DFT results

| Compound | Symmetry | System | Functional | Remark | E_surf [J m⁻²] |
|---|---|---|---|---|---|
| Ti3WC4 | #194 | (10-12) face | r²SCAN | - | 2.96 |
| MgNbO3 | #2 | (011) face | r²SCAN | - | 1.11 |
| barium zinc tantalum oxide | #164 | (0001) face | r²SCAN | may be polar | 1.63 |
| CrB-type scandium monosilicide | - | (010) face | r²SCAN | - | 1.21 |
| Ba6Ti4Nb4O19 | #42 | (100) face | r²SCAN | - | 0.46 |
| ordered CuGa0.75Al0.25Te2 | #5 | (12-1) face | r2SCAN+rVV10 | - | 0.55 |
| Hf3SiO8 | #121 | (001) face | r²SCAN | - | 1.43 |
| Ba5Sn2O9 | #5 | (001) face | r²SCAN | - | 0.77 |
| Cs3SbO | P-4m2 | (112) surface | r²SCAN | perhaps lowered by a distortion | 0.19 |
| MgHf2N3 | #71 | (001) face | r²SCAN | - | 1.52 |
| CsNa2As | #59 | (012) face | r2SCAN+rVV10 | - | 0.37 |
| silver orthovanadate | #218 | (100) face | r²SCAN | may be polar | 0.58 |
| Al2TeO6 | #62 | (101) face | r²SCAN | - | 1.05 |
| Ta3Ir4Al2Sb3 | #42 | (112) face | r2SCAN+rVV10 | may be polar | 2.21 |
| Na5WSbSe8 | I-4m2 | (112) surface | r2SCAN+rVV10 | - | 0.31 |
| Zn2H2O | #119 | (001) face | r²SCAN | - | 0.05 |